DFT results

scandium and tantalum co-doped tetragonal-phase HfO2 (P42/nmc), at 3.12% and 3.12% of cation sites, respectively, fully relaxed, single Hf30ScTaO64 SQS | r2SCAN+rVV10 (remark: not checked against measurements) | calculated Eg (counting any defect levels) 4.49 eV